Computed values

Q: What does r²SCAN+rVV10 give for As$_{2}$Se$_{2}$S (P-1, #2)?
A: The average net Bader charge per As atom is 0.58 e, the average net Bader charge per Se atom is -0.31 e and the average net Bader charge per S atom is -0.54 e.

Task: estimate the r2SCAN result for LaY$_{2}$Pd$_{4}$Ga$_{2}$ (C2/m, #12).
Answer: average net Bader charge per La atom 1.55 e, average net Bader charge per Y atom 1.66 e, average net Bader charge per Pd atom -1.14 e and average net Bader charge per Ga atom -0.16 e

Q: What does r2SCAN give for La$_{2}$Ir$_{4}$InSb$_{3}$ (P-4m2, #115)?
A: The average net Bader charge per La atom is 1.63 e, the average net Bader charge per Ir atom is -1.16 e, the average net Bader charge per In atom is 0.54 e and the average net Bader charge per Sb atom is 0.28 e.

Task: estimate the r2SCAN result for Fe$_{6}$Zn$_{2}$B (Fm-3m, #225).
Answer: average net Bader charge per Fe atom 0.15 e, average net Bader charge per Zn atom 0.01 e and average net Bader charge per B atom -0.92 e

Task: estimate the r2SCAN result for Ta$_{3}$Be$_{2}$ (P4/mbm, #127).
Answer: average net Bader charge per Ta atom 0.23 e and average net Bader charge per Be atom 0.04 e

Q: What does r²SCAN+rVV10 give for CaIn2Te4 (I4/m)?
A: The average net Bader charge per Ca atom is 1.53 e, the average net Bader charge per In atom is 0.83 e and the average net Bader charge per Te atom is -0.80 e.

Task: estimate the r2SCAN result for CsPaGeO5 (C2/c).
Answer: average net Bader charge per Cs atom 0.86 e, average net Bader charge per Pa atom 3.03 e, average net Bader charge per Ge atom 2.46 e and average net Bader charge per O atom -1.27 e

Task: estimate the r2SCAN result for Mn2NiAuN (P4/mmm).
Answer: average net Bader charge per Mn atom 1.10 e, average net Bader charge per Ni atom 0.38 e, average net Bader charge per Au atom -1.07 e and average net Bader charge per N atom -1.51 e

Q: What does r2SCAN give for Pd4Cu3Ga2 (P-3m1)?
A: The average net Bader charge per Pd atom is -0.42 e, the average net Bader charge per Cu atom is 0.15 e and the average net Bader charge per Ga atom is 0.61 e.

Q: What does r2SCAN give for Sc$_{2}$OsIr (Fm-3m, #225)?
A: The average net Bader charge per Sc atom is 1.57 e, the average net Bader charge per Os atom is -1.48 e and the average net Bader charge per Ir atom is -1.67 e.

Task: estimate the r²SCAN+rVV10 result for Cs2Hg3Cl8 (C2/m).
Answer: average net Bader charge per Cs atom 0.88 e, average net Bader charge per Hg atom 0.90 e and average net Bader charge per Cl atom -0.56 e

Task: estimate the r²SCAN+rVV10 result for Sb2Se3 (P21/c).
Answer: average net Bader charge per Sb atom 0.95 e and average net Bader charge per Se atom -0.63 e